r2SCAN gives an In atom (neighbours O at 2.07, 2.09 and 2.12 Å; nearest metal Ga at 3.09 Å; 2.63 Å from the defect) with the most spin in its sphere at an O vacancy holding one H (charge 0; as H on metal; the missing O was bonded to 1 In and 2 Ga; nearest metals Ga at 1.8 Å, Ga at 2.0 Å, In at 2.5 Å, In at 2.6 Å and Ga at 3.5 Å) in amorphous indium gallium zinc oxide with an atomic ratio of In:Ga:Zn = 2:3:1 (remark: a learned potential made the glass; it may ionize in a larger cell; this form is never the stable one in HSE06) a N_s↑ − N_s↓ in the atom's PAW sphere of 0.152 electrons, a p component of the local spin magnetization in the PAW sphere of 0.049 electrons and an on-site d spin population (PAW sphere) of 0.002 electrons. LAK on r²SCAN geometries predicts that an In atom (neighbours O at 2.11, 2.14, 2.16, 2.26, 2.27 and 2.35 Å; nearest metal Zn at 3.00 Å; 5.82 Å from the defect) at an O vacancy holding one H (charge 0; as H on metal; the missing O was bonded to 1 Ga and 2 Zn; nearest metals Zn at 1.6 Å, Zn at 1.8 Å, Ga at 2.2 Å, Zn at 3.3 Å and Ga at 3.3 Å) in amorphous InGaZnO4 of low density (5.53 g/cm³) (remark: a learned potential made the glass; this form is never the stable one in HSE06) has a N_s↑ − N_s↓ in the atom's PAW sphere of 0.001 electrons, a p component of the local spin magnetization in the PAW sphere of 0.001 electrons and an on-site d spin population (PAW sphere) of 0.001 electrons. r2SCAN gives an In atom (neighbours O at 2.09, 2.10, 2.12 and 2.14 Å; nearest metal Ga at 3.00 Å; 2.56 Å from the defect) at an O vacancy with one H 3.9 Å away (charge 0; as H on metal; the missing O was bonded to 1 In and 2 Ga; the metals nearest to the vacant site are Ga at 1.4 Å, In at 2.2 Å, In at 2.5 Å, In at 2.6 Å and In at 3.6 Å) in non-crystalline In-Ga oxide of metal composition In:Ga = 3:1 (remark: a learned potential made the glass; this form is never the stable one in HSE06) a N_s↑ − N_s↓ in the atom's PAW sphere of 0.009 electrons, a p component of the local spin magnetization in the PAW sphere of 0.012 electrons and an on-site d spin population (PAW sphere) of 0.007 electrons. LAK on r²SCAN geometries gives a Ga atom (neighbours O at 1.81, 1.82, 1.87 and 1.88 Å; nearest metal Ga at 3.10 Å; 4.89 Å from the defect) at an O vacancy holding one H (charge 0; as H on metal; the missing O was bonded to 2 Ga and 2 Zn; nearest metals Zn at 1.8 Å, Ga at 1.9 Å, Ga at 2.0 Å, Zn at 2.2 Å and Ga at 3.3 Å) in non-crystalline Ga-Zn oxide of metal composition Ga:Zn = 5:1 (remark: a learned potential made the glass; it may ionize in a larger cell; this form is never the stable one in HSE06) a N_s↑ − N_s↓ in the atom's PAW sphere of 0.008 electrons, a p component of the local spin magnetization in the PAW sphere of 0.006 electrons and an on-site d spin population (PAW sphere) of 0.001 electrons. LAK on r²SCAN geometries predicts that an H atom (neighbours Zn at 1.65 Å (which has 2 O), Zn at 1.79 Å (3 O); nearest O at 2.67 and 2.68 Å) at an O vacancy holding one H (charge 0; as H on metal; the missing O was bonded to 1 Ga and 3 Zn; nearest metals Zn at 1.6 Å, Ga at 1.9 Å, Zn at 2.3 Å, Zn at 2.3 Å and Ga at 3.2 Å) in amorphous Ga-Zn oxide (Ga:Zn = 1:5) (remark: a learned potential made the glass; it may ionize in a larger cell; this form is never the stable one in HSE06) has a N_s↑ − N_s↓ in the atom's PAW sphere of 0.052 electrons.